Computed values

When tetragonal BaLa2CoS5 in I4/mcm, #140 is calculated with r2SCAN meta-GGA, the average electron effective mass is 3.20 m0. We ran HSE06 with spin–orbit coupling on free carriers (electrons) in L21 Fe2TiSi and found that its peak relaxation-time-normalized power factor at 300 K is 37 ×10¹⁰ W/(m K² s), its peak relaxation-time-normalized power factor at 600 K is 75 ×10¹⁰ W/(m K² s) and its peak relaxation-time-normalized power factor at 900 K is 90 ×10¹⁰ W/(m K² s). When the Mössbauer hyperfine parameters of 197Au in tetragonal Ca5Au2Cd in I4/mcm, #140 is calculated with r2SCAN meta-GGA, the nuclear quadrupole splitting of Au is -1.13 mm/s, the main component Vzz of the EFG tensor at Au is -10.7 ×10²¹ V/m² and the quadrupole asymmetry parameter for gold is 0.07. We ran r2SCAN meta-GGA on tetragonal LaCeCu2O2S2 in P4mm, #99 and found that its 3p-projected electron count per S site in the occupied bands is 4.9 and its band center ε_3p − E_VBM of occupied S states is -5.09 eV. We ran r2SCAN meta-GGA on BaCa3Pt in Pm-3m and found that its quadrupole asymmetry parameter for calcium is 0.00. We ran r2SCAN meta-GGA on tetragonal K2NaIrF6 in I4/m, #87 and found that its main component Vzz of the EFG tensor at Ir is 0.90 ×10²¹ V/m², its quadrupole asymmetry parameter for iridium is 0.00, its magnitude of e²qQ/h at the Ir site is 17.8 MHz and its maximum iridium nuclear quadrupole resonance (NQR) frequency is 8.92 MHz. When rhombohedral Li4Cu3MnO8 in R-3m, #166 is calculated with HSE06 hybrid DFT, the largest sphere-integrated Mn moment magnitude is 2.82 μ_B, the largest sphere-integrated Cu moment magnitude is 1.05 μ_B and the largest sphere-integrated O moment magnitude is 0.38 μ_B. We ran r2SCAN with spin–orbit coupling on tetragonal Rb2FeIF6 in I4/mmm, #139 and found that its orbital moment of Fe with magnetisation in the [0 −0.03 1] direction is 0.009 μ_B and its Fe orbital magnetic moment (spin quantization axis along a) is 0.016 μ_B. When hole-type charge carriers in orthorhombic Ti3O3N2 in Cmcm, #63 is calculated with HSE06 with spin–orbit coupling, the (S²σ/τ)_max at T = 600 K subject to abs(S) ≥ 100 μV/K is 9.8 ×10¹⁰ W/(m K² s). When the 197Au Mössbauer spectrum of Ba8PdAu2N in Cmmm is calculated with r2SCAN meta-GGA, the nuclear quadrupole splitting of Au is 0.59 mm/s, the main component Vzz of the EFG tensor at Au is 5.40 ×10²¹ V/m² and the quadrupole asymmetry parameter for gold is 0.48. When Sc8CO3S3 in R-3m is calculated with r2SCAN meta-GGA, the number of electrons outside the atoms per formula unit is 0.20. When BaTaNiS3 in P21/m is calculated with r2SCAN meta-GGA, the magnetization M is 0.00 Bohr magnetons per atom. When orthorhombic Ni14CuZn in Amm2, #38 is calculated with r2SCAN with spin–orbit coupling, the MAE/V is 0.020 MJ/m³ and the magnetocrystalline energy is 0.0016 meV per magnetic atom. When hexagonal LaPdPtGa in P-6m2, #187 is calculated with r2SCAN meta-GGA, the main component Vzz of the EFG tensor at Pt is 24.2 ×10²¹ V/m² and the quadrupole asymmetry parameter for platinum is 0.00. We ran HSE06 with spin–orbit coupling on the junction between AlGaSb (Al content 25%) and InPSb (Sb content 31.25%), strained to GaSb (001) and found that its conduction band offset of the second layer with respect to the first layer is -0.645 eV and its calculated band gap of the second layer is 0.573 eV. When Ta2CrRu5B2 in P4/mbm is calculated with r2SCAN with spin–orbit coupling, the m_orb(Cr) for M ∥ c is -0.016 μ_B.